{"compound": "GaN", "system": "complex formed by N-site As and Ga-site Be, charge -1, atom: Be with 3 N at 1.78 Å and 1 As at 2.12 Å, part of the defect", "method": "r²SCAN ΔSCF", "remark": "such values missed their lab check, which had only other elements; functionals differ on Be's initial-state shifts", "initial-state term of ΔEB(Be 1s) (reference: Be on the Ga site, defect charge -1) [eV]": -0.24, "final-state contribution to the Be 1s core-level shift relative to Be on the Ga site in charge state -1 [eV]": -0.29}